r2SCAN meta-GGA predicts that IrMnLa2N4 (P2_1/m, no. 11) has a magnetic moment of 0.00 μB/atom.

GGA-PBEsol predicts that MoN9 (Pm-3m, no. 221) has a magnetic moment of 0.00 μB/atom.